PBEsol on HSE06 geometries gives the (Ga(Si) + Fe(i)) complex in diamond cubic elemental silicon (charge 0, spin 3/2, about C3v symmetry, nucleus: Si with 4 Si at 2.34 to 2.36 Å, 4.79 Å from the atom with the most spin, mean of 3 alike) a spin-up minus spin-down electron count in the atom's Voronoi cell of 0.011 electrons. DFT-r2SCAN predicts that V_O in a TiN(001)/m-HfO2(010)/TiN(001) stack (monoclinic HfO2 region, 4.4 Å away from the last atomic plane of the electrode at interface 2, bonded to 4×Hf, 9.4×10¹³ cm⁻²) (remark: one site in one model; only its sign was checked against measurements) has a ΔΦe, positive for increasing effective work function of 0.02 eV.